1. MgCrAs2O7 in P21/c: HSE maximum absolute site-projected moment within Cr spheres 3.10 μ_B
2. Y2MnFeGe2C in Cm: r²SCAN formation energy per atom -0.61 eV atom⁻¹
3. Cs4HfSe4 in I-42m: r2SCAN+rVV10 electron effective mass in the ab plane 1.1 m0, electron effective mass along [001] 0.74 m0
4. Hf2PtZn in P4/mmm: r²SCAN (ρλ)_max (worst transport axis) 12.9 ×10⁻¹⁶ Ω m²
5. Sr3P2O2S6 in P-3m1: r²SCAN formation energy per atom -1.81 eV atom⁻¹
6. Ti7Ni6 in R-3m: r²SCAN Ni–Ni nearest-neighbor distance 2.38 Å, Ti–Ni nearest-neighbor distance 2.46 Å
7. CaVO3 in C2/c: r2SCAN+U V–O nearest-neighbor distance 1.85 Å, Ca–O nearest-neighbor distance 2.38 Å
8. TiF4 in P-1: r2SCAN+rVV10 C24 3.8 GPa, C25 0.8 GPa, C26 -1.3 GPa, C34 -3.4 GPa, C35 -2.2 GPa, C36 -0.6 GPa